{"compound": "Sb2SeTe2", "system": "2D sheet, uniaxially strained by +1% along a shortest lattice vector, transverse dimensions unchanged", "method": "MACE-MPA-0 (machine-learned potential)", "lowest zone-center optical phonon frequency (negative if imaginary) [1/cm]": 48.90}
{"compound": "RuPt2Ni", "space_group": "P4/mmm", "system": "-3.6% uniaxial strain along [110]", "method": "PBEsol", "lowest zone-center optical phonon frequency (negative if imaginary) [1/cm]": 107.9}